Calculated properties

According to PBE0, K2TiF6 [P-3m1, No. 164] has a formation energy from the elements of -3.42 eV per atom.
At the r2SCAN+rVV10 level, K2MgB7P9 [P1] shows a formation energy from the elements of -0.50 eV per atom.